formula & symmetry & method & result \\
\hline
Li$_{2}$PaF$_{6}$ & No. 162 & DFT (r2SCAN) & conduction-band density-of-states effective mass 27 m_e; electron effective density of states (Nc) at room temperature 3.5e+21 cm⁻³; energy separation to the next conduction band of the same spin 0.00 eV; energy separation to the opposite-spin conduction band minimum 0.06 eV; hole DOS effective mass 18 m_e; effective density of states for holes at room temperature 2e+21 cm⁻³ \\
La$_{3}$NpP$_{2}$N$_{8}$ & No. 164 & DFT (r2SCAN) & conduction-band density-of-states effective mass 7.4 m_e; electron effective density of states (Nc) at room temperature 5.1e+20 cm⁻³; energy separation to the next conduction band of the same spin 0.11 eV; hole mass 0.73 m_e; hole DOS effective mass 1.2 m_e; effective density of states for holes at room temperature 3.5e+19 cm⁻³ \\
KGdSiSe$_{4}$ & No. 4 & r²SCAN+rVV10 & conduction-band density-of-states effective mass 41 m_e; electron effective density of states (Nc) at room temperature 6.6e+21 cm⁻³; energy separation to the next conduction band of the same spin 0.00 eV; hole mass 0.90 m_e; hole DOS effective mass 2.1 m_e; effective density of states for holes at room temperature 7.9e+19 cm⁻³ \\
Ca5V3O13 & P63/m & DFT (r2SCAN) & conduction-band density-of-states effective mass 9.4 m_e; electron effective density of states (Nc) at room temperature 7.2e+20 cm⁻³; energy separation to the next conduction band of the same spin 2.29 eV; hole mass 10 m_e; hole DOS effective mass 13 m_e; effective density of states for holes at room temperature 1.2e+21 cm⁻³ \\
InPaV$_{2}$O$_{8}$ & No. 82 & DFT (r2SCAN) & conduction-band density-of-states effective mass 15 m_e; electron effective density of states (Nc) at room temperature 1.5e+21 cm⁻³; energy separation to the next conduction band of the same spin 0.18 eV; energy separation to the opposite-spin conduction band minimum 0.46 eV; hole mass 2.1 m_e; hole DOS effective mass 1.5 m_e \\
K$_{4}$PdAs$_{2}$S$_{8}$ & No. 2 & r²SCAN+rVV10 & conduction-band density-of-states effective mass 2.1 m_e; electron effective density of states (Nc) at room temperature 7.8e+19 cm⁻³; energy difference between the first and second conduction bands 0.53 eV; hole mass 3.6 m_e; hole DOS effective mass 4.8 m_e; effective density of states for holes at room temperature 2.6e+20 cm⁻³ \\
RhBr$_{2}$Cl & No. 70 & r²SCAN+rVV10 & conduction-band density-of-states effective mass 8.2 m_e; electron effective density of states (Nc) at room temperature 5.9e+20 cm⁻³; energy difference between the first and second conduction bands 0.00 eV; hole mass 4.3 m_e; hole DOS effective mass 6.5 m_e; effective density of states for holes at room temperature 4.2e+20 cm⁻³ \\
TlUSe$_{2}$Cl & No. 11 & r²SCAN+rVV10 & conduction-band density-of-states effective mass 7.9 m_e; electron effective density of states (Nc) at room temperature 5.6e+20 cm⁻³; energy separation to the next conduction band of the same spin 0.00 eV; hole mass 2.7 m_e; hole DOS effective mass 5.6 m_e; effective density of states for holes at room temperature 3.3e+20 cm⁻³ \\
SrGaF$_{5}$ & No. 87 & DFT (r2SCAN) & conduction-band density-of-states effective mass 0.55 m_e; electron effective density of states (Nc) at room temperature 1e+19 cm⁻³; energy difference between the first and second conduction bands 1.10 eV; hole mass 15 m_e; hole DOS effective mass 12 m_e; effective density of states for holes at room temperature 1e+21 cm⁻³ \\
C$_{7}$H$_{6}$ClNO & No. 14 & r²SCAN+rVV10 & conduction-band density-of-states effective mass 12 m_e; electron effective density of states (Nc) at room temperature 1e+21 cm⁻³; energy difference between the first and second conduction bands 0.00 eV; hole mass 7.4 m_e; hole DOS effective mass 7.0 m_e; effective density of states for holes at room temperature 4.6e+20 cm⁻³ \\
HgGe$_{2}$S$_{2}$ & No. 166 & r²SCAN+rVV10 & conduction-band density-of-states effective mass 0.93 m_e; electron effective density of states (Nc) at room temperature 2.2e+19 cm⁻³; energy difference between the first and second conduction bands 0.34 eV; hole mass 0.50 m_e; hole DOS effective mass 1.6 m_e; effective density of states for holes at room temperature 5.1e+19 cm⁻³ \\
grumiplucite (Bi$_{2}$HgS$_{4}$) & - & r²SCAN+rVV10 & conduction-band density-of-states effective mass 0.30 m_e; electron effective density of states (Nc) at room temperature 4.1e+18 cm⁻³; energy difference between the first and second conduction bands 0.53 eV; hole mass 0.60 m_e; hole DOS effective mass 0.73 m_e; effective density of states for holes at room temperature 1.6e+19 cm⁻³ \\
NaTl$_{3}$MnCl$_{6}$ & No. 167 & r²SCAN+U+rVV10 & conduction-band density-of-states effective mass 1.4 m_e; electron effective density of states (Nc) at room temperature 4.1e+19 cm⁻³; energy separation to the next conduction band of the same spin 0.20 eV; hole mass 3.6 m_e; hole DOS effective mass 5.9 m_e; effective density of states for holes at room temperature 3.6e+20 cm⁻³ \\
Tl$_{4}$ICl$_{3}$ & No. 65 & r²SCAN+rVV10 & conduction-band density-of-states effective mass 0.55 m_e; electron effective density of states (Nc) at room temperature 1e+19 cm⁻³; energy difference between the first and second conduction bands 0.29 eV; hole mass 0.41 m_e; hole DOS effective mass 0.44 m_e; effective density of states for holes at room temperature 7.2e+18 cm⁻³ \\
EuHfF7 & P21 & DFT (r2SCAN) & conduction-band density-of-states effective mass 14 m_e; electron effective density of states (Nc) at room temperature 1.3e+21 cm⁻³; energy separation to the next conduction band of the same spin 0.00 eV; energy separation to the opposite-spin conduction band minimum 3.74 eV; hole DOS effective mass 24 m_e; effective density of states for holes at room temperature 3e+21 cm⁻³ \\
Na$_{3}$Tl$_{3}$NiBr$_{8}$ & No. 166 & r²SCAN+U+rVV10 & conduction-band density-of-states effective mass 4.5 m_e; electron effective density of states (Nc) at room temperature 2.4e+20 cm⁻³; energy separation to the next conduction band of the same spin 0.00 eV; hole mass 0.78 m_e; hole DOS effective mass 1.1 m_e; effective density of states for holes at room temperature 2.9e+19 cm⁻³ \\
Ra4Te3Se & Cmmm & r²SCAN+rVV10 & conduction-band density-of-states effective mass 0.87 m_e; electron effective density of states (Nc) at room temperature 2e+19 cm⁻³; energy difference between the first and second conduction bands 0.00 eV; hole mass 0.91 m_e; hole DOS effective mass 1.4 m_e; effective density of states for holes at room temperature 4.4e+19 cm⁻³ \\
KPaN2 & R-3m & DFT (r2SCAN) & conduction-band density-of-states effective mass 2.9 m_e; electron effective density of states (Nc) at room temperature 1.2e+20 cm⁻³; energy difference between the first and second conduction bands 0.96 eV; hole mass 1.1 m_e; hole DOS effective mass 3.2 m_e; effective density of states for holes at room temperature 1.5e+20 cm⁻³ \\
PbCuScSe$_{3}$ & No. 63 & DFT (r2SCAN) & conduction-band density-of-states effective mass 1.6 m_e; electron effective density of states (Nc) at room temperature 5.3e+19 cm⁻³; energy difference between the first and second conduction bands 0.28 eV; hole mass 0.67 m_e; hole DOS effective mass 0.94 m_e; effective density of states for holes at room temperature 2.3e+19 cm⁻³ \\
FrAuPaTe$_{3}$ & No. 63 & r²SCAN+rVV10 & conduction-band density-of-states effective mass 11 m_e; electron effective density of states (Nc) at room temperature 9.5e+20 cm⁻³; energy separation to the next conduction band of the same spin 0.00 eV; hole DOS effective mass 23 m_e; effective density of states for holes at room temperature 2.7e+21 cm⁻³; E(VB) − E(VB−1) in the spin channel of the valence-band maximum 0.00 eV \\
Rb$_{2}$SrU$_{2}$S$_{7}$ & No. 139 & r²SCAN+rVV10 & conduction-band density-of-states effective mass 11 m_e; electron effective density of states (Nc) at room temperature 9.1e+20 cm⁻³; energy separation to the next conduction band of the same spin 0.00 eV; hole DOS effective mass 26 m_e; effective density of states for holes at room temperature 3.3e+21 cm⁻³; E(VB) − E(VB−1) in the spin channel of the valence-band maximum 0.00 eV \\
Ag$_{2}$O & No. 72 & DFT (r2SCAN) & conduction-band density-of-states effective mass 0.97 m_e; electron effective density of states (Nc) at room temperature 2.4e+19 cm⁻³; energy difference between the first and second conduction bands 2.00 eV; hole mass 0.96 m_e; hole DOS effective mass 1.1 m_e; effective density of states for holes at room temperature 3e+19 cm⁻³ \\
K$_{2}$RuO$_{3}$ & No. 176 & DFT (r2SCAN) & conduction-band density-of-states effective mass 47 m_e; electron effective density of states (Nc) at room temperature 8.2e+21 cm⁻³; energy separation to the next conduction band of the same spin 0.00 eV; hole DOS effective mass 29 m_e; effective density of states for holes at room temperature 4e+21 cm⁻³; E(VB) − E(VB−1) in the spin channel of the valence-band maximum 0.00 eV \\
RbHg$_{3}$F$_{7}$ & No. 12 & DFT (r2SCAN) & conduction-band density-of-states effective mass 0.44 m_e; electron effective density of states (Nc) at room temperature 7.2e+18 cm⁻³; energy difference between the first and second conduction bands 3.60 eV; hole mass 3.7 m_e; hole DOS effective mass 8.2 m_e; effective density of states for holes at room temperature 5.9e+20 cm⁻³ \\